We ran DFT-r2SCAN on a (112̄0)-oriented surface of Co₃Ir₂Rh in P3m1 (5.3 Å thick layer) (remark: doubtful) and found that its vacuum work function is 4.75 eV. We ran DFT (LDA) on a (100)-oriented surface of Ni₂YZn₄ in I4/mmm (9.5 Å thick layer) and found that its vacuum work function is 3.43 eV. We ran DFT-r2SCAN on a (100)-oriented surface of Pd₇Ti₃ in C2/m (13.7 Å thick layer) and found that its vacuum work function is 3.55 eV. We ran HSE12s on the (010) surface of La5IrGa2 in Pbam (6.0 Å film) and found that its vacuum work function is 2.60 eV. We ran vdW-DF3-opt2 on a (100)-oriented surface of Ni₂PtTi₂ in P4/mbm (13.4 Å thick layer) and found that its vacuum work function is 4.20 eV. We ran DFT-HSE06 on the (110) surface of Sc2TiZn3 in P4/mmm (9.1 Å film) and found that its vacuum work function is 3.95 eV. We ran DFT-r2SCAN on the (10-10) surface of PtAl4Si in R-3m (7.3 Å film) and found that its vacuum work function is 4.38 eV. When a (010)-oriented surface of Al₃Cu₂Hf₂NiSc in Amm2 (5.6 Å thick layer) is calculated with r²SCAN+rVV10, the vacuum work function is 3.54 eV. We ran r²SCAN+SOC on a (001)-oriented surface of Au₂Cu₅Pd₄ in C2/m (11.6 Å thick layer) and found that its vacuum work function is 4.71 eV. When the (110) surface of HfZr2Cu in P4/mmm (6.7 Å film) is calculated with optB88-vdW, the vacuum work function is 4.01 eV. We ran DFT-r2SCAN on a (010)-oriented surface of C₄HfNbTi₂ in Cm (4.7 Å thick layer) and found that its vacuum work function is 3.87 eV. When the (010) surface of ScTa2Ru in Immm (6.7 Å film) is calculated with DFT (LDA), the vacuum work function is 4.17 eV. When a (0001)-oriented surface of Ag₃Te in P6₃/mmc (4.7 Å thick layer) is calculated with DFT (LDA) (remark: doubtful), the vacuum work function is 4.56 eV. When the (100) surface of Ta2WTiC4 in I-4m2 (8.8 Å film) is calculated with r²SCAN+SOC, the vacuum work function is 3.68 eV. When a slab cut parallel to the (101̄0) plane of AuBi (thickness ~12 Å, Sb replacing the outermost Bi atoms) is calculated with DFT-HSE06, the vacuum work function is 4.51 eV. We ran r²SCAN+SOC on a (0001)-oriented surface of Nb₂W₅ in R3̄m (12.9 Å thick layer) and found that its vacuum work function is 4.26 eV.